Computed values

Within r²SCAN, interstitial H near the interface of orthorhombic Hf0.5Zr0.5O2(100) on amorphous SiO2 (4.1 Å into the orthorhombic Hf0.5Zr0.5O2 from interface 2, bonded to 1 O at charge +1, bonded to 1 Hf + 2 Zr at charge -1) (remark: one site in one model; one charge is only metastable; the H stays a proton, with its electrons on the stack's own atoms; its depth differs with its charge; the same calculation in HSE06 missed its lab check) is found to have a transition level above valence band of orthorhombic Hf0.5Zr0.5O2 (+1/0) of 4.97 eV.